First-principles data

crystal & space group & case & theory & zero-phonon energy for hole capture at a centre of charge 0 [eV] & structural relaxation energy after a defect of charge 0 captures a hole [eV] & mean phonon energy of the q → q + 1 hole-capture transition with q = 0 [meV] & lower bound on the Huang–Rhys factor S for hole capture in charge state 0 & classical hole capture barrier from the configuration coordinate diagram (initial charge 0) [eV] & emission peak energy for radiative hole capture in charge state 0 [eV] \\
\hline
BN & F-43m & $\mathrm{Mo_{B}}$ & DD-RSH-CAM & 4.21 & 0.48 & 119 & 4.0 & 7.28 & 3.73 \\